Simulation summary

amorphous SiO2 with an OH density of 4.1 per nm², holding the product of O-H* + WF6 → O-WF5* + HF, reaction WF5* + H2 → WHF4* + HF, in-plane cell area 1.45 nm²
functional: r2SCAN+rVV10
remark: not checked against measurements; one patch of a glass that a learned potential made; the reference surface relaxed to a lower form; the slab has a lower form
activation barrier relative to the adsorbed state: 1.64 eV
transition-state energy relative to the separated reactants: 1.58 eV
ΔE, separated reactants → adsorbed products: 1.21 eV
E(separated products) − E(separated reactants): 1.51 eV
annealed-surface reaction energy, separated reactants to separated products: 1.37 eV
product desorption energy: 0.31 eV

Si(100)-(2×1)-H with singly H-terminated dimer atoms, reaction Si-H* + Zr(NMe2)4 → Si-Zr(NMe2)3* + HNMe2 (ligand exchange on a hydrogen-ended surface), in-plane supercell area 1.18 nm²
functional: ωB97M-V//r2SCAN+rVV10
remark: not checked against measurements
E_a from the adsorbed state: 0.74 eV
transition-state energy relative to the separated reactants: -0.06 eV
barrier for the back reaction of the adsorbed products: 0.79 eV
energetic span of the reaction path, desorption included (largest rise from any state to a later one): 0.74 eV